Simulation summary

1. Ba$_3$SrTaNbO$_9$ (P3m1, no. 156): SevenNet-0 (machine-learned potential) (remark: doubtful: the cell and its end members may not have kept one structure) mixing enthalpy with respect to P$\bar{3}$m1 Ba$_3$SrTa$_2$O$_9$ and P$\bar{3}$m1 Ba$_3$SrNb$_2$O$_9$ -0.027 meV/atom